formula; space group; system; functional; shortest Sb–In bond length, q = 0 [Å]; Sb dopant offset from the lattice site at q = 0 [Å]
In4AsP3; P-43m; Sb on P's site, an ordered alloy; DD-RSH-CAM; 2.76; 0.00